DFT results

Crystal  Case  Functional  Remark  Result
gas-phase reaction Ta(OtBu)5 + H2S → Ta(OtBu)4(SH) + tBuOH  -  ωB97M-V//PBE0-D3(BJ)  not checked against measurements  reaction enthalpy at 298 K 20.8 kJ/mol; Gibbs energy of reaction at 298 K and 1 bar 9 kJ/mol; Gibbs energy of reaction at 500 K and 1 bar 0.0 kJ/mol; Gibbs energy of reaction at 700 K and 1 bar -11 kJ/mol
gas-phase reaction Ir(EtCp)(cod) + H2O → Ir(OH)(cod) + EtCpH  cod: 1,5-cyclooctadiene  ωB97M(2)//PBE0-D3(BJ)  not checked against measurements  reaction enthalpy at 298 K 239.3 kJ/mol
the gas-phase reaction WF4 + SiH4 → WHF3 + SiH3F  -  r2SCAN-D4//PBE0-D3(BJ)  not checked against measurements  reaction enthalpy at 298 K 5.6 kJ/mol
gas-phase ligand-exchange reaction In(CH$_{3}$)$_{3}$ + Zn(C$_{2}$H$_{5}$)$_{2}$ → In(C$_{2}$H$_{5}$)(CH$_{3}$)$_{2}$ + Zn(C$_{2}$H$_{5}$)(CH$_{3}$)  -  ωB97M-V//ωB97X-D3(BJ)  not checked against measurements  reaction enthalpy at 298 K -5.2 kJ/mol; Gibbs energy of reaction at 100 °C and 1 bar -6.8 kJ/mol; Gibbs energy of reaction at 200 °C and 1 bar -7.3 kJ/mol; Gibbs energy of reaction at 300 °C and 1 bar -7.7 kJ/mol; Gibbs energy of reaction at 400 °C and 1 bar -8.2 kJ/mol
gas-phase reaction cyclo[C(CH2CH3)(SiI3)CHCHCHCH] → EtCp + SiI3  -  optB88-vdW//PBE0-D3(BJ)  not checked against measurements  reaction enthalpy at 298 K 233.4 kJ/mol
the gas-phase reaction SiBrI3 → SiBrI2 + I  -  ωB97M-V//PBE0-D3(BJ)  -  reaction enthalpy at 298 K 268.2 kJ/mol
gas-phase reaction Si(CH3)3(OC(CF3)(CHC(CF3)(O))) → Si(CH2)(CH3)(OC(CF3)(CHC(CF3)(O))) + CH4  -  optB88-vdW//PBE0-D3(BJ)  not checked against measurements  reaction enthalpy at 298 K 110.2 kJ/mol
gas-phase reaction Mo(acac)3 → Mo(acac)2(CH3) + CH3C(O)CHCO  acac: acetylacetonate  ωB97M(2)//PBE0-D3(BJ)  not checked against measurements  reaction enthalpy at 298 K 318.0 kJ/mol
gas-phase reaction IrCl(CO)3 → Ir(CO)3 + Cl  -  r2SCAN+rVV10//PBE0-D3(BJ)  not checked against measurements  reaction enthalpy at 298 K 380.1 kJ/mol
gas-phase reaction AlH2(dmap) → AlH2 + dmap  dmap: 1-dimethylamino-2-propoxide  r2SCAN-D4//PBE0-D3(BJ)  not checked against measurements  reaction enthalpy at 298 K 531.7 kJ/mol
gas-phase reaction BiH2(OiPr) → BiH + iPrOH  -  r2SCAN-D4//PBE0-D3(BJ)  not checked against measurements; spin-orbit coupling is treated only roughly  reaction enthalpy at 298 K 3.1 kJ/mol
gas-phase reaction Hf(N(CH3)2)4 + cyclo[NHSiH2NHSiH2] → Hf(NHSiH2NHSiH2N(CH3)2)(N(CH3)2)3  second reactant: a molecular model of a silazane ring of two Si; surface modeled: silicon nitride  ωB97M-V//ωB97X-D3(BJ)  not checked against measurements; the new group bends back onto the metal, which a surface may not allow; a structure keeps a stray imaginary mode; the bond is only partly broken in the product  reaction enthalpy at 298 K -141.1 kJ/mol; Gibbs energy of reaction at 100 °C and 1 bar -64.0 kJ/mol; Gibbs energy of reaction at 200 °C and 1 bar -44.0 kJ/mol; Gibbs energy of reaction at 300 °C and 1 bar -24.5 kJ/mol; Gibbs energy of reaction at 400 °C and 1 bar -5.2 kJ/mol
gas-phase reaction In(dmap)3 + H2O → In(OH)(dmap)2 + Hdmap  dmap: 1-dimethylamino-2-propoxo  ωB97M-V//PBE0-D3(BJ)  not checked against measurements  reaction enthalpy at 298 K 20.3 kJ/mol; Gibbs energy of reaction at 298 K and 1 bar -1 kJ/mol; Gibbs energy of reaction at 500 K and 1 bar -16 kJ/mol; Gibbs energy of reaction at 700 K and 1 bar -31 kJ/mol
gas-phase reaction SiH3OH → SiHOH + H2  -  CCSD(T)//PBE0-D3(BJ)  not checked against measurements  reaction enthalpy at 298 K 184.7 kJ/mol
homogeneous gas-phase protolytic reaction between RhH(CO)$_{4}$ and N$_{2}$H$_{4}$ producing Rh(NH$_{2}$NH)(CO)$_{4}$ and H$_{2}$  -  PW6B95-D3(BJ)//ωB97X-D3(BJ)  the same calculation in ωB97M-V missed its lab check on transition metals' reaction enthalpies; a species has a lower, rearranged form  reaction enthalpy at 298 K 93.0 kJ/mol
gas-phase reaction WEt6 + H2O → WEt5(OH) + C2H6  -  CCSD(T)//PBE0-D3(BJ)  not checked against measurements  reaction enthalpy at 298 K -142.9 kJ/mol